DFT results

| formula | space group | case | theory | work function [eV] | measured |
|---|---|---|---|---|---|
| YHf2B6 | P6/mmm | (10-12) surface | r2SCAN | 3.69 | - |
| AgAsSe | Pnma, #62 | (011) surface | r²SCAN+rVV10 | 5.30 | - |
| NbMoB | Cmcm | (130) surface | PBEsol | 4.11 | - |
| Au<sub>7</sub>CdAl<sub>2</sub> | P2<sub>1</sub>, #4 | (101) surface | r2SCAN | 4.70 | - |
| HfTa<sub>2</sub>N | P4/nmm, #129 | (110) surface | r2SCAN | 4.03 | - |
| MnCuGa | P6<sub>3</sub>/mmc, #194 | (0001) surface | r2SCAN | 3.74 | - |
| GaTi<sub>3</sub>N<sub>2</sub> | P6<sub>3</sub>/mmc, #194 | (10-12) surface | r2SCAN | 3.44 | - |
| Zr<sub>3</sub>PtC | Pnma, #62 | (121) surface | r²SCAN+rVV10 | 2.72 | - |
| V<sub>6</sub>Fe<sub>7</sub> | R-3m, #166 | (01-12) surface | r2SCAN | 4.16 | - |
| CaAcIn | P63/mmc | (11-22) surface | PBEsol | 2.87 | - |
| FeNi<sub>2</sub> | I4<sub>1</sub>/amd, #141 | (116) surface | r2SCAN | 4.99 | - |
| ZrNbPd<sub>6</sub> | P4/mmm, #123 | (112) surface | r2SCAN | 4.65 | - |
| LaNbN<sub>2</sub> | Pnma, #62 | (102) surface | r2SCAN | 1.98 | - |
| CuAl2-type Cr<sub>2</sub>B | - | (103) surface, nonmagnetic calculation | r2SCAN | 4.52 | Cr2B (phase not stated): work function 2.58 eV (298 K) |
| Pd<sub>4</sub>Cu<sub>5</sub>Si | P-1, #2 | (201) surface | r2SCAN | 4.83 | - |
| TiMoN<sub>2</sub> | P6<sub>3</sub>/mmc, #194 | (10-12) surface | r2SCAN | 4.18 | - |
| NaAu<sub>2</sub>Sb<sub>2</sub> | C2/m, #12 | (20-1) surface | r²SCAN+rVV10 | 3.63 | - |
| Y<sub>3</sub>Zn<sub>2</sub>Al | P-3m1, #164 | (01-11) surface | r²SCAN+rVV10 | 3.38 | - |
| YZr<sub>2</sub>N<sub>3</sub> | P-3m1, #164 | (01-11) surface | r²SCAN+rVV10 | 2.56 | - |
| YCu<sub>4</sub>Si<sub>3</sub> | P4/mmm, #123 | (101) surface | r2SCAN | 3.35 | - |
| La<sub>6</sub>As<sub>5</sub>Te | C2/m, #12 | (10-1) surface | PBEsol | 3.35 | - |
| L11 PdAg | R-3m, #166 | (01-12) surface | r²SCAN+rVV10 | 4.90 | - |
| Sr2CuSi3 | Fmmm | (010) surface | r2SCAN | 2.26 | - |
| InP3 | R-3m | (10-11) surface | RPBE | 4.42 | - |